We ran HSE06+D3 on C₁₄H₁₂Cl₆Si₂ [P-1] (under 1 GPa) and found that its lattice constant a is 6.211 Å, its lattice constant b is 8.467 Å, its lattice constant c is 9.250 Å, its density is 1.746 g/cm³, its mean distance to the nearest neighbour is 1.316 Å and its shortest distance from H to its first shell of neighbours is 1.080 Å.
When ordered Hg₀.₂Mg₀.₄Zn₀.₄Se₀.₂Te₀.₈ [Cm] is calculated with DFT (r2SCAN), the lattice constant a is 36.12 Å, the lattice constant b is 4.416 Å, the lattice constant c is 7.685 Å, the density is 5.265 g/cm³, the mean distance to the nearest neighbour is 2.656 Å and the β of the conventional cell is 93.77 °.